{"compound": "Sr2ZnTe2F2", "space_group": "#115", "method": "r2SCAN + spin-orbit coupling", "valence spin splitting [meV]": 0.00, "valence spin splitting coefficient α [eV Å]": 0.10, "conduction spin splitting [meV]": 0.00, "conduction spin splitting coefficient α [eV Å]": 0.22}
{"compound": "Li2Tl2GeTe4", "space_group": "#42", "method": "r2SCAN + spin-orbit coupling", "valence spin splitting [meV]": 8, "valence spin splitting coefficient α [eV Å]": 0.38, "conduction spin splitting [meV]": 0.00}
{"compound": "Cs2NaTiOF5", "space_group": "#107", "method": "r2SCAN + spin-orbit coupling", "valence spin splitting [meV]": 0.00, "conduction spin splitting [meV]": 0.00}
{"compound": "Li2CuBrCl2", "space_group": "#36", "method": "r2SCAN + spin-orbit coupling", "valence spin splitting [meV]": 10, "conduction spin splitting [meV]": 0.00}
{"compound": "strontium metaphosphate", "space_group": "#2", "method": "r2SCAN + spin-orbit coupling", "valence spin splitting [meV]": 0.00, "valence spin splitting coefficient α [eV Å]": 0.00, "conduction spin splitting [meV]": 0.00, "conduction spin splitting coefficient α [eV Å]": 0.00}
{"compound": "Al(SeH)Se", "space_group": "#28", "method": "r2SCAN + spin-orbit coupling", "valence spin splitting [meV]": 28, "valence spin splitting coefficient α [eV Å]": 0.33, "conduction spin splitting [meV]": 16}
{"compound": "Nb12O29(SeO4)", "space_group": "#5", "method": "r2SCAN + spin-orbit coupling", "valence spin splitting [meV]": 1, "conduction spin splitting [meV]": 0.00}
{"compound": "CsCdGaBr4", "space_group": "#11", "method": "r2SCAN + spin-orbit coupling", "valence spin splitting [meV]": 0.00, "valence spin splitting coefficient α [eV Å]": 0.00, "conduction spin splitting [meV]": 0.00, "conduction spin splitting coefficient α [eV Å]": 0.00}
{"compound": "SrRhIrP2", "space_group": "#154", "method": "r2SCAN + spin-orbit coupling", "valence spin splitting [meV]": 56, "conduction spin splitting [meV]": 49, "conduction spin splitting coefficient α [eV Å]": 0.68}
{"compound": "C16H20N8O8Zn", "space_group": "#2", "method": "r2SCAN + spin-orbit coupling", "valence spin splitting [meV]": 0.00, "valence spin splitting coefficient α [eV Å]": 0.00, "conduction spin splitting [meV]": 0.00, "conduction spin splitting coefficient α [eV Å]": 0.00}
{"compound": "Cs2ThI6", "space_group": "#225", "method": "r2SCAN + spin-orbit coupling", "valence spin splitting [meV]": 0.00, "valence spin splitting coefficient α [eV Å]": 0.00, "conduction spin splitting [meV]": 0.00, "conduction spin splitting coefficient α [eV Å]": 0.00}
{"compound": "SiO2", "space_group": "C222", "method": "r2SCAN + spin-orbit coupling", "valence spin splitting [meV]": 0.00, "conduction spin splitting [meV]": 0.00}